Calculated properties

According to r²SCAN, Y16Zr15GeO56 [R-3m] has a formation energy per atom of -3.7 eV atom⁻¹. At the r2SCAN+rVV10 level, ZrWO4 [P2/c] shows a formation energy per atom of -2.8 eV atom⁻¹. At the r²SCAN level, Zr3N [R-3c] shows a formation energy per atom of -1.0 eV atom⁻¹. According to r²SCAN, Sr3Ni6Sb4As2 [Immm] has a formation energy per atom of -0.6 eV atom⁻¹. According to OFR2, Ni3Ga [Pm-3m] has a formation energy per atom of -0.3 eV atom⁻¹. At the r2SCAN+rVV10 level, Ti7Bi [Cmmm] shows a formation energy per atom of -0.1 eV atom⁻¹. According to r²SCAN, Ni3Ga4Al3 [Im-3m] has a formation energy per atom of -0.4 eV atom⁻¹. At the r2SCAN+rVV10 level, NaMgAs [P4/nmm] shows a formation energy per atom of -0.8 eV atom⁻¹.